First-principles data

formula & case & theory & remark & result \\
\hline
loss of one H atom from adsorbed H2O to the Mo(110) surface, leaving OH* and H*, at a fluorine precoverage of 10.7 atoms per nm² & 1.12 nm² surface supercell & r2SCAN+rVV10//rev-vdW-DF2 & the same calculation in rev-vdW-DF2 missed its lab check on clean surfaces' barriers; the layer has a lower arrangement that the search missed; the barrier may be too high, as the path starts above the reactants' lowest state & activation energy from the adsorbed reactant 0.94 eV; reverse E_a relative to isolated adsorbed products 1.98 eV; change in transition-state energy from the clean surface, with both energies relative to the gas 0.26 eV \\
H2* → 2 H* on EtCp/Ru(0001) at 1.3 EtCp nm⁻² & 1.59 nm² surface supercell & optB88-vdW//rev-vdW-DF2 & the same calculation in rev-vdW-DF2 missed its lab check on clean surfaces' barriers; an adsorbed state may be short-lived & activation energy from the adsorbed reactant 0.05 eV \\
bond-breaking step O3* → O2* + O* on oxygen-precovered iridium (111), 9.7 O nm⁻² & 1.03 nm² surface supercell & rev-vdW-DF2 & this method missed its lab check on clean surfaces' barriers; the layer rearranges into a higher form than its reference, and a lower one may exist; it may split as it lands; the search may have missed a lower arrangement of the layer; the barrier may be too low, as DFT didn't follow the whole path & activation energy from the adsorbed reactant 0.02 eV \\